dissociation of an isolated RuOI molecule into RuI and O⁻ upon capture of a free electron by ωB97M-V//ωB97X-D3(BJ) (remark: not checked against measurements; unsure, as CCSD(T) disagrees; a ground state's spin is unsure) -> 0 K thermochemical threshold energy 2.92 eV
gaseous SnHEt, name: ethylhydridotin by ωB97X-D3(BJ) -> stockholder (Hirshfeld) charge on Sn 0.31 e, net Hirshfeld charge on the single-atom hydrogen ligand of the central tin -0.14 e, Hirshfeld charge of the ethyl ligand -0.17 e